trirutile Bi2MgO6, uniaxial strain ∥ [001]: +1%; AM05; strain-induced change in total energy: 0.755 meV per atom; uniaxial tensile stress (negative in compression): 2.019 GPa
MgSr5O6 (space group C2/m), +2% isotropic strain within the (100) plane; PBEsol; strain-induced change in total energy: 7.272 meV per atom; average in-plane normal stress (+ tensile, − compressive): 3.635 GPa
CaGe (space group Cmcm), +1.5% isotropic strain within the (001) plane; MACE-MPA-0 (machine-learned potential); strain-induced change in total energy: 3.442 meV per atom; average in-plane normal stress (+ tensile, − compressive): 1.423 GPa
rock-salt TiN (space group Fm-3m), -2.4% biaxial strain in the (111) plane; MACE-MPA-0 (machine-learned potential); strain-induced change in total energy: 16.36 meV per atom; average in-plane normal stress (+ tensile, − compressive): -11.90 GPa
PbCuAsO4 (space group P-1), +1.5% isotropic strain within the (001) plane; PET-OMat-S (machine-learned potential); strain-induced change in total energy: 1.869 meV per atom; average in-plane normal stress (+ tensile, − compressive): 0.857 GPa
NiCu5Pt2 (space group I4/mmm), +1% isotropic strain within the (100) plane; EAM (force field); strain-induced change in total energy: 2.002 meV per atom; average in-plane normal stress (+ tensile, − compressive): 2.675 GPa
Pb3SnF4Br4 (space group Cm), uniaxial strain ∥ [010]: -1.6%; rVV10; strain-induced change in total energy: 1.138 meV per atom; uniaxial tensile stress (negative in compression): -0.865 GPa
LiScPtSi (space group F-43m), -1% biaxial strain in the (001) plane; r2SCAN; strain-induced change in total energy: 1.814 meV per atom; average in-plane normal stress (+ tensile, − compressive): -1.849 GPa
spinel magnesium orthogermanate, +1% isotropic strain within the (001) plane; r2SCAN; strain-induced change in total energy: 1.938 meV per atom; average in-plane normal stress (+ tensile, − compressive): 3.052 GPa
RbK2LaBr6 (space group R3), +1% biaxial strain in the (0001) plane; WC; strain-induced change in total energy: 0.540 meV per atom; average in-plane normal stress (+ tensile, − compressive): 0.218 GPa
AlGa2ScN4 (space group P3m1), -3% isotropic strain within the (0001) plane; r2SCAN; strain-induced change in total energy: 26.54 meV per atom; average in-plane normal stress (+ tensile, − compressive): -12.34 GPa
IrAsTe (space group Pmn21), +2% biaxial strain in (100), no Poisson relaxation; PBEsol; strain-induced change in total energy: 16.15 meV per atom; average in-plane normal stress (+ tensile, − compressive): 6.080 GPa
In4AsSb3 (space group Pmm2), +1% isotropic strain within the (001) plane; PBEsol; strain-induced change in total energy: 1.140 meV per atom; average in-plane normal stress (+ tensile, − compressive): 0.522 GPa
Au2Ge2BiSb (space group Pm), uniaxial strain ∥ [001]: +1%; PBEsol (remark: doubtful: the k-mesh, or the interpolation on it, may be too coarse); strain-induced change in total energy: 0.417 meV per atom; uniaxial tensile stress (negative in compression): 0.237 GPa
SrThCl6 (space group R-3), +0.75% shear strain between [11-20] and [0001]; SevenNet-0 (machine-learned potential) (remark: doubtful: it relaxed to a cell whose proportions differ from the given one's by over 8%); strain-induced change in total energy: 0.035 meV per atom; shear stress σs: 0.042 GPa
ScAlPAs (space group R3m), +1% biaxial strain in the (11-20) plane; LDA; strain-induced change in total energy: 1.676 meV per atom; average in-plane normal stress (+ tensile, − compressive): 1.158 GPa
AgMgCsS2 (space group Cmme), +3% isotropic strain within the (010) plane; r2SCAN+D3(BJ)-ATM+SOC; strain-induced change in total energy: 7.525 meV per atom; average in-plane normal stress (+ tensile, − compressive): 1.423 GPa
MgCdZn3S5 (space group R3m), +2% uniaxial strain along [1-100], other dimensions held; r2SCAN; strain-induced change in total energy: 2.761 meV per atom; uniaxial tensile stress (negative in compression): 2.051 GPa
Si7C (space group Pmm2), -2.4% uniaxial strain along [010]; SCAN; strain-induced change in total energy: 7.057 meV per atom; uniaxial tensile stress (negative in compression): -5.494 GPa
BiCu2LiS4 (space group I-42m), +0.75% isotropic strain within the (001) plane; PET-MAD-S 1.6 (machine-learned potential); strain-induced change in total energy: 0.377 meV per atom; average in-plane normal stress (+ tensile, − compressive): 0.386 GPa
Al2SrC2 (space group P-3m1), +1.6% isotropic strain within the (0001) plane; rSCAN; strain-induced change in total energy: 6.447 meV per atom; average in-plane normal stress (+ tensile, − compressive): 4.521 GPa
SnPt2Rh (space group P4/mmm), uniaxial strain ∥ [110]: -1.2%; PET-OMat-S (machine-learned potential); strain-induced change in total energy: 1.480 meV per atom; uniaxial tensile stress (negative in compression): -2.368 GPa
beryllium hydride (space group I-42d), uniaxial strain ∥ [100]: -2.4%; optB86b-vdW; strain-induced change in total energy: 1.029 meV per atom; uniaxial tensile stress (negative in compression): -1.403 GPa
Ga4P3As (space group P3m1), -1% isotropic strain within the (11-20) plane; SCAN+rVV10; strain-induced change in total energy: 1.886 meV per atom; average in-plane normal stress (+ tensile, − compressive): -1.880 GPa